Calculated properties

r2SCAN meta-GGA predicts that Mn₂CuAl₃ in P4/mmm has a mean Bader basin volume (Mn) of 15.6 Å³, a mean Bader basin volume (Cu) of 17.4 Å³ and a mean Bader basin volume (Al) of 10.8 Å³.
r2SCAN meta-GGA predicts that Sr₃Ir₂Ga₉ in Immm has a mean Bader basin volume (Sr) of 18.5 Å³, a mean Bader basin volume (Ir) of 25.5 Å³ and a mean Bader basin volume (Ga) of 19.9 Å³.
r2SCAN meta-GGA gives Ca₂Mg₆Ge₃ in P-62m a mean Bader basin volume (Ca) of 16.4 Å³, a mean Bader basin volume (Mg) of 9.9 Å³ and a mean Bader basin volume (Ge) of 50.6 Å³.
r2SCAN meta-GGA gives SrBON in P2₁/c a mean Bader basin volume (Sr) of 16.6 Å³, a mean Bader basin volume (B) of 2.0 Å³, a mean Bader basin volume (O) of 15.8 Å³ and a mean Bader basin volume (N) of 16.7 Å³.